{"formula": "Ce4TiO4Te4", "sg": "#12", "xc": "r²SCAN", "absolute value of the spin moment μS at the Ce site (SOC included) [Bohr magnetons]": 0.85, "absolute value of the spin moment μS at the Ti site (SOC included) [Bohr magnetons]": 0.25, "total ms (with SOC) [μB per formula unit]": 3.96}
{"formula": "TlGdP4O12", "sg": "#15", "xc": "r²SCAN", "absolute value of the spin moment μS at the Gd site (SOC included) [Bohr magnetons]": 6.87, "total ms (with SOC) [μB per formula unit]": 6.97}
{"formula": "Ba2CrPaS6", "sg": "#14", "xc": "r²SCAN", "absolute value of the spin moment μS at the Cr site (SOC included) [Bohr magnetons]": 2.68}
{"formula": "Na3BiPu2Te6", "sg": "C2/m", "xc": "r2SCAN+rVV10", "absolute value of the spin moment μS at the Pu site (SOC included) [Bohr magnetons]": 4.78}